RbY(SO4)2 [P-3m1] / r2SCAN / magnetic moment per atom 0.00 μB/atom
B-Ta2O5 [C2/c], (111) surface / r2SCAN / surface energy 1.01 J m-2
brannerite-type MgV2O6 [C2/m] / r2SCAN / volumetric mass density 3.65 g/cm^3 / E$_{hull}$ (compound itself excluded from the hull) 13 meV/atom / cohesive energy 5.78 eV atom⁻¹
CsRbGa2O4 [I-4] / r2SCAN / volumetric mass density 5.13 g/cm^3 / cohesive energy 4.30 eV atom⁻¹
LaAc$_3$(111) surface [Pm-3m, #221] / PBE / workfunction 3.04 eV
CaAl2ThO6 [R32] / r2SCAN / formation energy per atom -3.56 eV atom⁻¹
Pt/Ni/Ru(0001) at 150 °C / PBE / min. ΔE$_{ex}$ with the 2nd layer 0.33 eV / energy of CO adsorption -1.28 eV / atop CO C-O stretch 2068 cm-1
TlTe(100) surface [Fm-3m, #225] / PBE / surface energy 0.14 J m-2